1. GeSi2O6 (#21): LDA lattice constant a 5.130 Å, lattice constant b 9.002 Å, lattice constant c 5.663 Å, density 2.855 g/cm³, mean distance to the nearest neighbour 1.628 Å
2. h-BN, uniaxially strained by +2% along [0001]: non-SCC DFTB+LJ (tight binding) (remark: doubtful) hole mass (harmonic mean over directions) 0.943 m_e
3. LaAgSTe (#14), +1.6% (010) biaxial strain: PBE0@PBE calculated smallest direct gap 2.194 eV
4. Rb2TaNbO6 (#123), sheared by +3.6% between the [110] and [001] axes: PBE calculated band gap 1.5 eV
5. LaSnScTiO6 (#216): PBE volume 13 Å³/atom
6. VMoN2 (P-6m2): PBEsol lowest optical phonon at the zone centre (negative if imaginary) 239.9 cm⁻¹
7. WMoS3Se (Cm), +4.5% shear strain between [001] and [010]: PBE+D3(BJ) energy relative to the unstrained cell 10.09 meV/atom, shear stress 3.991 GPa
8. rock-salt PbSe: PBEsol calculated band gap 0.4 eV [expt.: band gap = 0.27 eV (halite)]